Formula, Space group, Theory, Result
ZnIn2Cl4, "P21, no. 4", r²SCAN+rVV10, "chlorine 3p band centre (filled states only, valence band top at zero) -2.70 eV"
Ga3I2Br, "Cmcm, no. 63", r²SCAN+rVV10, "bromine 4p band centre (filled states only, valence band top at zero) -3.69 eV"
LuMnInSe3, "Cmcm, no. 63", r²SCAN+rVV10, "indium 5s band centre (filled states only, valence band top at zero) -3.10 eV; per-atom electron population of the occupied In(5p) states 1.0; per-atom electron population of the occupied Se(4p) states 4.7; selenium 4p band centre (filled states only, valence band top at zero) -2.70 eV"
Li2HgSnSe4, "I-42m, no. 121", r²SCAN+rVV10, "selenium 4p band centre (filled states only, valence band top at zero) -1.70 eV"
Ga2SbSe4, P4/nnc, r²SCAN+rVV10, "antimony 5p band centre (filled states only, valence band top at zero) -2.82 eV; per-atom electron population of the occupied Se(4p) states 4.4; selenium 4p band centre (filled states only, valence band top at zero) -2.47 eV"
CsCuUTe3, "Cmcm, no. 63", r²SCAN+rVV10, "uranium 5f band centre (filled states only, valence band top at zero) -0.51 eV; per-atom electron population of the occupied Te(5s) states 1.7; tellurium 5s band centre (filled states only, valence band top at zero) -10.67 eV; per-atom electron population of the occupied Te(5p) states 4.6; tellurium 5p band centre (filled states only, valence band top at zero) -2.19 eV"
TlCr5S8, "C2/m, no. 12", r²SCAN, "sulfur 3p band centre (filled states only, valence band top at zero) -3.16 eV"
Na2GeIr2S6, "C2/m, no. 12", r²SCAN, "sulfur 3p band centre (filled states only, valence band top at zero) -3.16 eV"
LiTl2CuS2, "Ibam, no. 72", r²SCAN+rVV10, "sulfur 3p band centre (filled states only, valence band top at zero) -3.06 eV"
TlCrGe2Cl8, P-3, r²SCAN+U+rVV10, "germanium 4s band centre (filled states only, valence band top at zero) -5.54 eV; per-atom electron population of the occupied Ge(4p) states 1.5; per-atom electron population of the occupied Cl(3p) states 5.4; chlorine 3p band centre (filled states only, valence band top at zero) -2.48 eV"
K2BiHCl6, P1, r²SCAN+rVV10, "hydrogen 1s band centre (filled states only, valence band top at zero) -5.45 eV; per-atom electron population of the occupied Cl(3p) states 5.5; chlorine 3p band centre (filled states only, valence band top at zero) -1.44 eV"
CdGa2Cl4, "Pbam, no. 55", r²SCAN+rVV10, "chlorine 3p band centre (filled states only, valence band top at zero) -2.88 eV"